1. parallel-stacked bilayer MoSe₂ along the AbA BcB → AbA CaC sliding path, 2 GPa out-of-plane compression, bottom-to-top site notation, anions capitalized: r2SCAN+rVV10 (remark: not checked against measurements) monolayer C11^2D 121.0 N/m, monolayer C12^2D 28.0 N/m
2. parallel-stacked bilayer MoS₂ along the AbA BcB → AbA CaC sliding path, 8 GPa out-of-plane compression, bottom-to-top site notation, anions capitalized: r2SCAN+rVV10 (remark: not checked against measurements) monolayer C11^2D 144.5 N/m, monolayer C12^2D 36.0 N/m
3. sliding α-In₂Se₃ vdW bilayer (inner cation planes fourfold coordinated, initial stacking AcBbA BcCaB, final stacking AcBbA CaAbC), εxx = εyy = -1%, atomic planes listed from the bottom, A/B/C for anions and a/b/c for cations: rev-vdW-DF2 (remark: not checked against measurements) monolayer C11^2D 70.3 N/m, monolayer C12^2D 28.9 N/m